Within PBEsol on rescaled r²SCAN geometries, interstitial Br diffusion in TiSi (Pnma, No. 62) (in its equilibrium configuration Br kicks out a host Si atom and occupies its site) (remark: not checked against measurements; the lowest interstitial has a host atom off its site, which may take a high barrier to reach; in the undisturbed crystal it would dissolve less, bind to vacancies more strongly and perhaps move faster; the small cell strains the interstitial, raising its energy; the small cell strains the saddle, raising its energy; reaching this path from the most stable site may cost more) is found to have a diffusion barrier along [010] without ZPE correction of 1.43 eV and a diffusion barrier along [010] with r2SCAN zero-point correction of 1.42 eV.